Within optB88-vdW on rev-vdW-DF2 geometries, an ordered monolayer of the phosphonic acid C11H23O3P (R-PO(OH)2 → RPO3H* + ½ H2, R = undec-10-enyl) on bare (0001)-oriented cobalt surface (4.76 molecules per nm², 1 per cell) (remark: not checked against measurements; uncertain by about 0.2 μB) is found to have a spin moment change Δms of the FM slab on coating of 0.0 μB per molecule.